Computed values

| Formula | Space group | Method | Computed minimum direct energy gap [eV] | Computed band gap with SOC [eV] |
|---|---|---|---|---|
| Rb2CrSe3 | C2/m | DFT-HSE06 | 1.80 | 1.79 |
| ordered Ba0.5Sr0.5Ge0.5Si1.5 | Pnma, #62 | DFT-HSE06 | 1.33 | 1.20 |